Computed values

Calculations on CaAu4Cd2 (I4/mmm) (r2SCAN structure) with r²SCAN yield a mean Fermi velocity of 10.2 ×10⁵ m/s. With HSE06 on r2SCAN geometries, we obtain for a Zn atom (neighbours O at 1.86 and 1.99 Å; H at 1.63 and 1.87 Å; nearest metal Zn at 2.84 Å; 1.63 Å from the defect) at an O vacancy holding two H (charge 0; as two H on metals; the missing O was bonded to 2 Ga and 1 Zn; nearest metals Zn at 1.7 Å, Ga at 2.0 Å, Ga at 2.7 Å, Zn at 2.8 Å and Zn at 3.5 Å) in low-density amorphous InGaZnO₄ (5.24 g/cm³) (remark: such values missed their lab check; a learned potential made the glass; includes a lasting rearrangement of the glass) a quadrupole coupling C_Q of ⁶⁷Zn of 35.0 MHz and a field-gradient asymmetry η of 0.63.